First-principles data

Crystal  System  Functional  Highest occupied orbital energy of the initial slab on the absolute vacuum scale [eV]  Energy of the lowest unoccupied state of the initial slab, referenced to vacuum [eV]  Highest occupied orbital energy ε_HOMO of the slab relative to E_vac (post-step, any volatile product removed) [eV]  Vacuum-referenced energy of the slab's lowest unoccupied state after reaction and desorption of any volatile product [eV]
α-cristobalite SiO2 cut along the (101) plane and hydroxylated to 4.9 Q³ Si–OH groups per nm²  etch step (*NH)SiF(CH3)2 + HF(g) → *NH2 + SiF2(CH3)2(g) (HF breaking the last Si-N back bond), simulation box with 1.63 nm² in-plane area  r²SCAN+rVV10  -7.14  -1.13  -7.45  -1.41